Q: What does PBEsol give for SnAu4Y [P4/mmm, No. 123]?
A: The bulk modulus is 112 GPa.

Q: What does PET-OMAD-S (machine-learned potential) give for Au3LaAs2 [P-1, No. 2]?
A: The bulk modulus is 78 GPa.

Task: estimate the HSE06 result for Ga2InBP4 [Amm2, No. 38].
Answer: bulk modulus 88 GPa

Task: estimate the PET-MAD-S 1.6+D3(BJ) (machine-learned potential) result for Mo3S3SeTe2 [Cm, No. 8].
Answer: bulk modulus 43 GPa

Q: What does PBEsol give for Pb2SnS2Se [P-3m1]?
A: The bulk modulus is 58 GPa.

Q: What does r2SCAN give for Ba3As2Bi [P-62m]?
A: The bulk modulus is 33 GPa.

Q: What does MACE-MPA-0+D3(BJ) (machine-learned potential) give for ScBiSe3 [R3m]?
A: The bulk modulus is 41 GPa.

Task: estimate the PBEsol result for Al4Co5Ti [P4/mmm, No. 123].
Answer: bulk modulus 192 GPa

Q: What does PBEsol give for Li2MgZrSe4 [P2/m]?
A: The bulk modulus is 48 GPa.

Q: What does PET-OMAD-S (machine-learned potential) give for Y2SeSTe [Imm2]?
A: The bulk modulus is 44 GPa.

Task: estimate the PET-OMat-S (machine-learned potential) result for MnCr2V [I4/mmm, No. 139].
Answer: bulk modulus 213 GPa

Q: What does PBEsol give for Ag2MgGeSe4 [I-4, No. 82]?
A: The bulk modulus is 54 GPa.